According to r2SCAN+rVV10//rev-vdW-DF2, decomposition of adsorbed Hf(NH2)Br to adsorbed HfBr and adsorbed NH2 on Hf/N-terminated HfN(100) (remark: this method puts whole depositions too far uphill) has a reaction energy at infinite separation of the adsorbed species of 1.34 eV. At the HSE06-D3(BJ)//r2SCAN+rVV10 level, the etch step (*N)2(*NH)SiF + HF(g) + HF(g) → (*N)(*NH)SiF2 + *NH + HF(g) (HF breaking the Si-N back bond (to *N), with a second HF as the proton's relay) on amorphous Si3N4 with 4.3 F and 4.3 NH per nm² (at the Si that starts bonded to F at 1.59, N at 1.69, N at 1.80 and N at 1.84 Å, whose 1.80 Å bond breaks, 1.16 nm² cell) (remark: not checked against measurements; a ligand bridges two atoms, which the equation doesn't show; its edge-sharing tetrahedra may be unusually reactive; one patch of a glass that a learned potential made; one site of one small amorphous model; the surface is metastable, as it has a lower form) shows a ΣE(isolated products) − ΣE(isolated reactants) of -0.28 eV. At the optB88-vdW//rev-vdW-DF2 level, the reaction Co(acac)3* → Co(CH3C(O)CC(CH3)O)(acac)2* + H* on Co/Si-terminated CoSi2(110) (acac: acetylacetonate) (remark: this method puts whole depositions too far uphill) shows a reaction energy at infinite separation of the adsorbed species of -1.01 eV. At the optB88-vdW//rev-vdW-DF2 level, adsorbed SiH3Cl → adsorbed SiH3 + adsorbed Cl on Ni/Si-terminated NiSi(111) bearing 1.3 iPr-amd ligands per nm² (1.54 nm² cell, iPr-amd: N,N'-diisopropylacetamidinate) (remark: not checked against measurements; an adsorbed state may be short-lived) shows a reaction energy at infinite separation of the adsorbed species of -1.08 eV. According to rev-vdW-DF2, the reaction Al(Me-amd)(CH3)2* → Al(Me-amd)(CH3)* + CH3* on Al/Cu-terminated η2-CuAl(001) (axes b < c < a) (Me-amd: N,N'-dimethylacetamidinate) (remark: this method puts whole depositions too far uphill) has a reaction energy at infinite separation of the adsorbed species of -0.77 eV. According to RPBE//rev-vdW-DF2, the elementary step acac* → CH3C(O)CHC(CH2)O* + H* on NiAl(100) (Al-terminated) (acac: acetylacetonate) (remark: not checked against measurements) has a reaction energy at infinite separation of the adsorbed species of -0.76 eV. At the optB88-vdW//rev-vdW-DF2 level, the reaction cyclo[C(CH3)(SiI3)CHCHCHCH]* → cyclo[C(CH3)(SiI2)CHCHCHCH]* + I* on Si-terminated HfSi(210) (axes b < c < a) (remark: not checked against measurements; an adsorbate has partly split) shows a reaction energy at infinite separation of the adsorbed species of -1.64 eV. At the optB88-vdW//rev-vdW-DF2 level, the reaction CH2CHC* → CHCHC* + H* on Si/Ti-terminated Ti5Si3(0001) (remark: not checked against measurements; the program warned about an electronic state) shows a reaction energy at infinite separation of the adsorbed species of -1.31 eV.